Simulation summary

compound; case; functional; remark; result
bare (110)-oriented tungsten surface; ordered monolayer of the alcohol C8H18O (R-OH → RO* + ½ H2, R = octyl); rev-vdW-DF2; "not checked against measurements; a small difference, which magnifies errors"; "incremental reaction energy per added molecule (3.54 → 4.04 nm⁻², negative if exothermic) -2.0 eV; incremental reaction energy per added molecule (4.04 → 4.72 nm⁻², negative if exothermic) -1.9 eV"
bare Cu(111); inhibitor layer of aniline (bound by aniline → C6H6N* + ½ H2), 1.48 nm² cell; r²SCAN+rVV10; this method missed its lab check on layers' densities and losses; "coverage-dependent reaction energy per added molecule (0 to 0.7 molecules per nm²) -0.46 eV; coverage-dependent reaction energy per added molecule (0.7 to 1.3 molecules per nm²) -0.41 eV; coverage-dependent reaction energy per added molecule (1.3 to 2 molecules per nm²) -0.35 eV; coverage-dependent reaction energy per added molecule (2 to 2.7 molecules per nm²) -0.47 eV; coverage-dependent reaction energy per added molecule (2.7 to 3.4 molecules per nm²) -0.28 eV; coverage-dependent reaction energy per added molecule (3.4 to 4 molecules per nm²) -0.49 eV"
bare (0001)-oriented ruthenium surface; ordered monolayer of the phosphonic acid C12H11O3P (R-PO(OH)2 → RPO3H* + ½ H2, R = biphenyl-4-yl); BEEF-vdW on rev-vdW-DF2 geometries; "not checked against measurements; a small difference, which magnifies errors"; "incremental reaction energy per added molecule (3.17 → 3.97 nm⁻², negative if exothermic) -1.9 eV; incremental reaction energy per added molecule (3.97 → 4.54 nm⁻², negative if exothermic) 0.0 eV"
HfO2(001) (monoclinic, clean surface); ordered monolayer of the sulfonic acid C12H26O3S (R-SO3H → RSO3* + H*, R = dodecyl, H* on a surface anion); rev-vdW-DF2; "not checked against measurements; a small difference, which magnifies errors; at one density or more, includes a rearrangement of the surface"; incremental reaction energy per added molecule (2.53 → 3.79 nm⁻², negative if exothermic) -3.7 eV
amorphous MoO3 with 4.1 OH per nm² (a model of molybdenum's native oxide); inhibitor layer of trimethoxy(propyl)silane (bound by Si(nPr)(OMe)3 → SiC5H13O2* + CH3O*), 1.46 nm² cell; rev-vdW-DF2//r²SCAN+rVV10; "r2SCAN+rVV10 missed its lab check on layers' densities and losses; one patch of a glass that a learned potential made; the reference surface relaxed to a lower form"; coverage-dependent reaction energy per added molecule (0 to 0.7 molecules per nm²) -0.92 eV
Si(100)-(2×1):H with one H per dimer Si; ordered monolayer of the alkene C8H7F9 (Si-H* + R-CH=CH2 → Si-CH2CH2R*, R = 1H,1H,2H,2H-perfluorohexyl); optB88-vdW on rev-vdW-DF2 geometries; "not checked against measurements; a small difference, which magnifies errors"; incremental reaction energy per added molecule (2.26 → 3.38 nm⁻², negative if exothermic) -2.2 eV
amorphous SiO2 with 4.1 OH per nm²; inhibitor layer of p-toluidine (bound by toluidine + OH* → C7H8N* + H2O), 1.45 nm² cell; rev-vdW-DF2//r²SCAN+rVV10; "r2SCAN+rVV10 missed its lab check on layers' densities and losses; one patch of a glass that a learned potential made; the full layer is unfavourable at 200 °C and 100 Pa; the slab has a lower form; this layer may not form"; "coverage-dependent reaction energy per added molecule (2.8 to 3.4 molecules per nm²) 0.10 eV; coverage-dependent reaction energy per added molecule (3.4 to 4.1 molecules per nm²) 1.05 eV"
amorphous Al2O3 with 7.2 OH per nm²; inhibitor layer of hexafluoroacetylacetone (enol) (bound by Hhfac + OH* → C5HO2F6* + H2O), 1.11 nm² cell; rev-vdW-DF2//r²SCAN+rVV10; "r2SCAN+rVV10 missed its lab check on layers' densities and losses; one patch of a glass that a learned potential made; the slab has a lower form"; "coverage-dependent reaction energy per added molecule (0 to 0.9 molecules per nm²) -0.71 eV; coverage-dependent reaction energy per added molecule (0.9 to 1.8 molecules per nm²) -0.90 eV; coverage-dependent reaction energy per added molecule (1.8 to 2.7 molecules per nm²) 0.32 eV; coverage-dependent reaction energy per added molecule (2.7 to 3.6 molecules per nm²) 1.85 eV"
bare Au(111); ordered monolayer of the phosphonic acid C8H19O3P (R-PO(OH)2 → RPO3* + H2, R = octyl); r²SCAN+rVV10 on rev-vdW-DF2 geometries; "not checked against measurements; without the herringbone reconstruction; a small difference, which magnifies errors"; "incremental reaction energy per added molecule (3.43 → 3.92 nm⁻², negative if exothermic) 0.4 eV; incremental reaction energy per added molecule (3.92 → 4.58 nm⁻², negative if exothermic) 0.9 eV"
bare monoclinic ZrO2(-111); ordered monolayer of the alcohol C18H38O (R-OH → RO* + H*, R = octadecyl, H* on a surface anion); r²SCAN+rVV10 on rev-vdW-DF2 geometries; "not checked against measurements; a small difference, which magnifies errors; at one density or more, protons moved, so the layer isn't quite the equation's product"; incremental reaction energy per added molecule (2.25 → 4.51 nm⁻², negative if exothermic) -2.8 eV
uncoated TiN(100) substrate; ordered monolayer of the phosphonic acid C11H25O3P (R-PO(OH)2 → RPO3H* + ½ H2, R = undecyl); BEEF-vdW on rev-vdW-DF2 geometries; "not checked against measurements; a small difference, which magnifies errors"; "incremental reaction energy per added molecule (3.20 → 3.74 nm⁻², negative if exothermic) -3.0 eV; incremental reaction energy per added molecule (3.74 → 4.48 nm⁻², negative if exothermic) -3.5 eV"
Mo (110), bare; inhibitor layer of butanoic acid (bound by nPrCOOH → C4H7O* + O* + ½ H2), supercell area of 1.54 nm²; r²SCAN+rVV10; "this method missed its lab check on layers' densities and losses; the first product reacted further"; "coverage-dependent reaction energy per added molecule (0 to 0.7 molecules per nm²) -4.09 eV; coverage-dependent reaction energy per added molecule (0.7 to 1.3 molecules per nm²) -4.13 eV; coverage-dependent reaction energy per added molecule (1.3 to 2 molecules per nm²) -4.06 eV; coverage-dependent reaction energy per added molecule (2 to 2.6 molecules per nm²) -3.63 eV; coverage-dependent reaction energy per added molecule (2.6 to 3.3 molecules per nm²) -2.97 eV; coverage-dependent reaction energy per added molecule (3.3 to 3.9 molecules per nm²) -2.83 eV"